DFT results

Within r2SCAN+rVV10 with HSE06 band edges, As_Ag in Rb₂AgAs₃Se₆ [P2₁/c] (remark: further charges may be stable) is found to have a transition level above valence band (+2/0) of 0.59 eV and a transition level below conduction band (+2/0) of 1.55 eV.
fresnoite (Ba₂TiSi₂O₈) was studied in r2SCAN with HSE06 band edges (remark: only lower bounds), where its p type limit above valence band equals 2.02 eV.
Hᵢ in orthorhombic CsAgCl₂ (Δμ at the growth limit of lowest defect ΔHf) was studied in r2SCAN+rVV10 with HSE06 band edges (remark: further charges may be stable), where its formation energy with Fermi level at valence band top (charge +1) equals 0.21 eV and its formation energy with Fermi level at valence band top (charge -1) equals 4.12 eV.
V_Mg in bismuth magnesium oxide Bi₂MgO₅ [Pbca] (atomic chemical potentials pinned by the products of host decomposition) was studied in r2SCAN with HSE06 band edges (remark: further charges may be stable), where its formation energy with Fermi level at valence band top (charge +3) equals 0.05 eV, its formation energy with Fermi level at valence band top (charge +2) equals 1.01 eV, its formation energy with Fermi level at valence band top (charge +1) equals 2.09 eV, its formation energy with Fermi level at valence band top (charge 0) equals 2.67 eV, its formation energy with Fermi level at valence band top (charge -1) equals 3.79 eV and its formation energy with Fermi level at valence band top (charge -2) equals 4.86 eV.